DFT results

Calculations on the reaction PHC(CH3)3* → PH2* + CH2C(CH3)2(g) (β-hydride elimination; the group's β H atom goes to the P atom that bore the alkyl) at the two atoms of one dimer (Si-PHC(CH3)3 and Si-H) on otherwise hydrogen-terminated Si(001) 2x1 surface (surface cell area 2.36 nm²) with ωB97M-V//r2SCAN+rVV10 (remark: not checked against measurements) yield an energy of reaction to the separated products of 1.22 eV, a reaction energy with products still adsorbed of 0.89 eV and an energy of desorption of the gaseous product of 0.34 eV.
With HSE06 ΔSCF on r2SCAN+rVV10 geometries, we obtain for a C atom (in C2H6N; bonded to 3 H and N; one of 2 alike) of reacted Sn(NMe2)4 (split into C6H18N3Sn (on Ge and Si) and C2H6N (on Si)) on bare Si0.5Ge0.5(100) in the p(2×2) buckled-dimer reconstruction (surface coverage 0.82 nm⁻²) (remark: its lab check passed, but had no case like this; one random arrangement of the alloy; other products may be lower) a C 1s binding energy (referenced to the vacuum level of the adsorbate-free surface, calibrated to one measured line) of 290.34 eV.
Calculations on a surface Ta atom (bonded to 5 N, and to Cl of the adsorbate; 0.7 Å below the adsorbate-free surface's top heavy atom; one of 2 alike) beside intact adsorbed WCl5 on clean, distorted cubic TaN(100) surface (surface coverage 0.65 nm⁻²) with r2SCAN ΔSCF on r2SCAN+rVV10 geometries (remark: its lab check passed, but had no case like this; the thin slab distorts; the surface is metastable, as it has a lower form; the slab is probably too thin, so it may be 0.4 eV off) yield a Ta 4f7/2 BE shift from the substrate signal of 0.02 eV, an initial-state contribution to the Ta 4f7/2 core-level shift relative to the substrate peak of -0.09 eV and a final-state term of ΔEB(Ta 4f7/2) relative to the substrate peak of 0.11 eV.
Calculations on Cl in an interstitial position in iridium monosilicide (space group Pnma, No. 62) (preferred site, Cl with 1 Si and 3 Ir as neighbors, host Si displaced from regular lattice positions, HCl as Cl source and H2 as by-product) with r²SCAN (remark: not checked against measurements; the small cell strains the interstitial, raising its energy) yield a dissolution energy neglecting zero-point vibrations of 5.74 eV and an E_sol (with ZPE) of 5.76 eV.